compound	space group	case	theory	remark	electron effective mass [m_0]
In3AlP2As2	R3m	+1.5% uniaxial strain along [1-100], other dimensions held	GGA-PBE	doubtful: the gap is so narrow that the bands may be inverted	0.03
In3Ga3S2Se4	Cm, #8	-2% strain applied along the [100] axis	DFT-LDA	-	0.08
In2Ga3PAs4	R3m, #160	under an applied pressure of 6 GPa	GGA-PBEsol	-	0.04
Sn2GeSiO8	P2/m, #10	-	GGA-PBEsol	-	0.23
cristobalite-type BPO4	-	-	GGA-PBE	-	0.59
barium aluminum hafnium oxide BaAl2HfO6	P4/mmm, #123	-	r²SCAN	-	0.58
GaAlB2N4	Cm, #8	-3% biaxial strain parallel to (100)	DFT-LDA	-	0.56
ScY2AlO6	P-6m2	-	GGA-PBEsol	-	0.88
CsKMgSe2	P-4m2	at 4.5 GPa	DFT-LDA	-	0.38
barium zirconium titanium oxide Ba2ZrTiO6	P4/mmm, #123	+1.2% [100]/[001] shear strain	GGA-PBEsol	-	0.67
Pb2HfZrO6	R3m	+0.5% uniaxial strain along [11-20]	GGA-PBE	doubtful	0.34
LiNbO3-type LiTaO3	-	-	GLLB-SC	doubtful	1.27
GaAl2NP2	I-4m2, #119	-	r²SCAN	-	0.16
tin nitride Sn3N4	I-43d, #220	under an applied pressure of 15 GPa	GGA-PBEsol	-	0.11
K3Na2Br5	I4/mmm	-	GGA-PBEsol	-	0.36
BiSbAs2O10	P-1	-2% biaxial strain in the (100) plane	WC	-	0.67
GeSnS2Se2	-	free-standing 2D crystal	r²SCAN	doubtful	0.38
ZnSiH6	Imma, #74	-	GGA-PBEsol	-	0.36
scandium gallium aluminum nitride ScGa4Al3N8	Pm, #6	-1% strain applied along the [100] axis	GGA-PBEsol	-	0.25
Mg5Zn3SSe7	R3m	-	GGA-PBEsol	-	0.15
SnF4	I4/mmm	+0.8% biaxial strain in the (001) plane	DFT-LDA	-	0.54
Ga3AlN4	P3m1	-	PBEsol+D3	-	0.20
bismuth niobium oxide BiNbO4	Cmmm, #65	-	r²SCAN	-	0.60
GeSi3O8	C2/m, #12	-0.5% biaxial strain parallel to (001)	GGA-PBEsol	-	0.45